First-principles data

Mg-Nb-Ru compound MgNb3Ru4 (space group I4/mmm) | r2SCAN meta-GGA | temperature coefficient of resistance (TCR) at room temperature: 0.36 % per K | volume resistivity at 77 K: 7.8 uOhm cm | 300 K resistivity of a 8 nm line along the most conductive of the three axes: 60 uOhm cm | current-weighted electron mean free path at room temperature: 7.8 nm | Drude scattering time τ at room temperature: 8.5 fs | κe (Wiedemann–Franz, 300 K): 15 W/mK
Zn2InPN4 (space group Pmn21), holes | HSE06 + spin-orbit coupling | thermopower at 600 K for a doping level of 1e+18 cm⁻³: 679 uV/K | thermopower at 600 K for a doping level of 1e+19 cm⁻³: 481 uV/K | thermopower at 600 K for a doping level of 1e+20 cm⁻³: 285 uV/K | thermopower at 600 K for a doping level of 1e+21 cm⁻³: 105 uV/K
ZnSc2S4 (space group Fd-3m), at 300 K | r2SCAN meta-GGA | 3rd-order/2nd-order force ratio in percent for thermal displacements with classical statistics: 19 | percent of heat-carrying phonon scattering due to four-phonon processes: 6 | percentage contribution of tunneling to thermal conductivity: 4
magnesium cadmium telluride (Mg3CdTe4) (space group P-4m2) | r2SCAN meta-GGA | per-axis u_rms of Mg at T = 0 K: 6.3 pm | per-axis u_rms of Mg at room temperature: 13.9 pm | per-axis u_rms of Cd at T = 0 K: 4.8 pm | per-axis u_rms of Cd at room temperature: 15.0 pm | per-axis u_rms of Te at T = 0 K: 4.4 pm | per-axis u_rms of Te at room temperature: 12.7 pm
Ni2ScSbO6 (space group R3), temp. 300 K | r²SCAN+U | median phonon mean free path for heat conduction: 93 nm | median heat-carrier speed: 3.7 km/s | median relaxation time τ of the heat carriers: 20 ps
ZrGeSb (space group P4/nmm) | PBEsol + spin-orbit coupling | ħω_p,a: 5.0 eV | plasma frequency ωp along c: 2.4 eV
MgFeSiO4 olivine, temp. 300 K | r²SCAN+U | phonon frequency at 50% of cumulative κ_lat (grain size 100 nm): 107 cm^-1 | phonon frequency at 90% of cumulative κ_lat (grain size 100 nm): 272 cm^-1
KHoMo2O8 (space group Pbcn) | r2SCAN meta-GGA | maximum phonon frequency: 971 cm^-1 | arithmetic mean of the phonon frequencies: 364 cm^-1 | equivalent Debye temperature for the first phonon frequency moment: 698 K | width of the widest forbidden frequency range between phonon bands: 230 cm^-1 | ZPVE: 67.7 meV/atom | heat capacity per unit mass at constant volume and 298 K: 0.432 J/(g K)